Simulation summary

MgLu2B6 [P63/mmc] was studied in r2SCAN+SOC (remark: doubtful: it includes the strain energy of another functional's geometry), where its energy of formation equals -0.55 eV/atom.
HfMo3N2 [P4mm] was studied in HSE06 hybrid DFT, where its energy of formation equals -0.68 eV/atom.
Within r2SCAN meta-GGA, Al4Pd5Mg [P4/mmm, No. 123] is found to have an energy of formation of -0.89 eV/atom.
Within OFR2, AgAuY [I4mm, No. 107] (remark: doubtful: it includes the strain energy of another functional's geometry) is found to have an energy of formation of -0.64 eV/atom.
Within r2SCAN+D3(BJ), BiSbSeTe2 [C2] is found to have an energy of formation of -0.15 eV/atom.
Y3SiN [Cmcm, No. 63] was studied in DFT (PBEsol), where its energy of formation equals -1.10 eV/atom.
PbHf2 [I4/mcm, No. 140] was studied in HSE06 hybrid DFT, where its energy of formation equals -0.06 eV/atom.
Ti4InSn [P-6m2] was studied in DFT-LDA, where its energy of formation equals -0.32 eV/atom.
ordered MoSe0.25Te1.75 [Pm, No. 6] was studied in r2SCAN+rVV10, where its energy of formation equals -0.35 eV/atom.
ordered Cs0.5Rb0.5CaSb [P4mm, No. 99] was studied in PET-OMat-S (machine-learned potential), where its energy of formation equals -0.81 eV/atom.
TiTaNbCo [F-43m] was studied in r2SCAN meta-GGA, where its energy of formation equals -0.01 eV/atom.
NiVBaP2 [I-4m2, No. 119] was studied in DFT (PBEsol), where its energy of formation equals -0.94 eV/atom.
Ta3As2 [P4/m, No. 83] was studied in r2SCAN meta-GGA, where its energy of formation equals -0.45 eV/atom.
CoRhMo [P21/m, No. 11] was studied in MACE-MPA-0 (machine-learned potential), where its energy of formation equals -0.07 eV/atom.
As measured, Li2SiO3 (Cmc21) has a formation enthalpy of -1648.1 kJ/mol, or -2.8469 eV/atom (298 K). Within SevenNet-0+D3(BJ) (machine-learned potential), Li2SiO3 [Cmc21, No. 36] is found to have an energy of formation of -2.64 eV/atom.
Within rev-vdW-DF2, Ti2NbS2Se4 [P3m1, No. 156] is found to have an energy of formation of -1.07 eV/atom.
SnPb4Se5 [R-3m, No. 166] was studied in PET-MAD-S 1.6 (machine-learned potential), where its energy of formation equals -0.63 eV/atom.
Ge3Si2C [P3m1] was studied in MS1 (remark: doubtful: it includes the strain energy of another functional's geometry), where its energy of formation equals 0.43 eV/atom.
ordered Al0.25Ga0.75As0.25Sb0.75 [P3m1, No. 156] was studied in DFT (PBEsol), where its energy of formation equals -0.13 eV/atom.
Within mBEEF, Ti3NP [I4/mcm, No. 140] (remark: doubtful: it includes the strain energy of another functional's geometry) is found to have an energy of formation of -1.18 eV/atom.
Within r2SCAN meta-GGA, Zn3SnSe3Te [R3m, No. 160] is found to have an energy of formation of -0.57 eV/atom.
Within vdW-DF2, HfZr3CN3 [P4/mmm, No. 123] is found to have an energy of formation of -1.72 eV/atom.
PdTe5 [C2/m, No. 12] was studied in DFT (PBEsol), where its energy of formation equals -0.15 eV/atom.
Within PET-OMat-S (machine-learned potential), MoHf4Si3C8 [P3m1, No. 156] is found to have an energy of formation of 0.02 eV/atom.
Ti9Mn3CN2 [P-3m1] was studied in DFT (PBEsol), where its energy of formation equals -0.63 eV/atom.
Within DFT (PBEsol), Pd2BaAsSb [I4/mmm, No. 139] is found to have an energy of formation of -0.81 eV/atom.
GaAg2AsSe4 [I-4, No. 82] was studied in PET-OMat-S+D3(BJ) (machine-learned potential), where its energy of formation equals -0.14 eV/atom.
Ag3NbSeTe3 [Ima2] was studied in MACE-MPA-0 (machine-learned potential), where its energy of formation equals -0.33 eV/atom.
TiV3In2Si2 [P3m1] was studied in DFT (PBEsol), where its energy of formation equals -0.01 eV/atom.
Within HSE06 hybrid DFT, Sr3Ga3Ge2NbO14 [P321] is found to have an energy of formation of -2.47 eV/atom.
CuCd5O6 [P31m, No. 157] was studied in DFT (PBEsol), where its energy of formation equals -0.87 eV/atom.
Cd4PbSe5 [I-4, No. 82] was studied in r2SCAN-L, where its energy of formation equals -0.64 eV/atom.